Crystal, System, Theory, Remark, A_iso(⁶⁹Ga) [MHz], "Principal hyperfine parameter A_ii(⁶⁹Ga), smallest by absolute value [MHz]", Gallium-69 principal hyperfine parameter A of intermediate magnitude [MHz], Gallium-69 principal hyperfine parameter A of largest magnitude [MHz]
InGaZnO4 with an amorphous structure, "Ga atom (neighbours O at 1.79, 1.83, 1.88 and 1.89 Å; nearest metal Ga at 3.08 Å; 4.19 Å from the defect) at interstitial H (charge 0; as H on metal; nearest metals Zn at 1.7 Å, Zn at 2.7 Å, Zn at 2.8 Å, Ga at 2.9 Å and Zn at 3.0 Å)", HSE06 on r²SCAN geometries, a learned potential made the glass; this method's Ga and In couplings were 30 to 70% too small in two measured radicals; the isotropic part lacks core polarization; this form is never the stable one in HSE06, 15.1, 11.3, 11.6, 22.3